DFT results

PET-OMAD-S (machine-learned potential) gives monoclinic Ta4Te7S [No. 6] (remark: doubtful: it includes the strain energy of another functional's geometry) a TaS2–TaTe2 mixing energy (R3m endmembers as reference) of 6.134 meV atom⁻¹. OFR2 predicts that monoclinic Ta4Te3S5 [No. 6] (remark: doubtful: it includes the strain energy of another functional's geometry) has a TaS2–TaTe2 mixing energy (R3m endmembers as reference) of 7.477 meV atom⁻¹.